Calculations on a surface Si atom (bonded to F and 2 Si, and to F of the adsorbate; 1.5 Å below the adsorbate-free surface's top heavy atom) beside reacted ClF3 (split into Cl (on Si) and 3 × F (on Si)) on Si(100)-(2×1), with one F on each dimer atom (coverage 0.85 per nm²) with PBEsol ΔSCF on r2SCAN+rVV10 geometries (remark: other products may be lower) yield a Si 2p3/2 binding energy (referenced to the vacuum level of the adsorbate-free surface, calibrated to one measured line) of 107.57 eV and a Si 2p3/2 CLS relative to the substrate component of 1.94 eV. Calculations on the reaction Ru(EtCp)(dmpd)* → Ru(CH3C(CH2)CHC(CH2)CH2)(EtCp)* + H* on Ru(10-15) precovered with 5.9 O per nm² (1.69 nm² cell, dmpd: 2,4-dimethylpentadienyl) with r2SCAN+rVV10//rev-vdW-DF2 (remark: the same calculation in rev-vdW-DF2 missed its lab check on clean surfaces' barriers; the layer rearranges into a higher form than its reference, and a lower one may exist; the search may have missed a lower arrangement of the layer) yield an intrinsic activation energy of the surface step, from the adsorbed reactant of 1.05 eV and a saddle-point energy with respect to the gaseous reactant of -2.42 eV.